Q: What does GGA-PBEsol give for LaPdSb$_{2}$ [P4/nmm, no. 129] (r2SCAN-optimized geometry) (remark: without dispersion, so weakly bound layers or chains may lie too far apart)?
A: The G/A (ballistic) across (001) is 0.234 ×10¹⁵ S/m², the G/A (ballistic) across (100) is 0.517 ×10¹⁵ S/m², the G/A (ballistic) across (110) is 0.503 ×10¹⁵ S/m², the G/A (ballistic) across (101) is 0.484 ×10¹⁵ S/m² and the G/A (ballistic) across (111) is 0.484 ×10¹⁵ S/m².

Q: What does HSE give for Ge$_{3}$IrSr [I4mm, no. 107] (r2SCAN-optimized geometry)?
A: The ρλ along the a axis at constant λ is 24.7 ×10⁻¹⁶ Ω m², the c-axis ρ₀λ figure of merit in the constant-mean-free-path approximation is 14.8 ×10⁻¹⁶ Ω m² and the ρ·λ (constant-MFP model, with ρ taken as 3/Tr σ) is 20.2 ×10⁻¹⁶ Ω m².

Q: What does CCSD(T) with measured sublimation enthalpies and rev-vdW-DF2's formation energy of the solid give for the reaction 2 NiCp2(g) + SiHCl3(g) + 3 H2(g) → Ni2Si(s) + 4 CpH(g) + 3 HCl(g)?
A: The change in enthalpy on reaction, ΔH, at 298 K is 0.24 eV.

Task: estimate the r2SCAN+rVV10 result for Nd-doped zinc-blende AlN (33.3% of cations replaced) (cell and ions relaxed to zero stress, single Al$_{32}$Nd$_{16}$N$_{48}$ SQS cell).
Answer: volume/cation 26.09 Å3